## (111)-oriented bixbyite In2O3 with a bare surface, surface In atom (bonded to 5 O, and to Br of the adsorbate; 0.9 Å below the adsorbate-free surface's top heavy atom; one of 2 alike) beside reacted HBr (split into Br (on In) and H (on O)), θ = 0.56 nm⁻²
PBEsol ΔSCF on r2SCAN+rVV10 geometries results
remark: its lab check passed, but had no case like this; its calibration, in a metal, may not carry over; other products may be lower
In 3d5/2 binding energy (referenced to the vacuum level of the adsorbate-free surface, calibrated to one measured line): 449.53 eV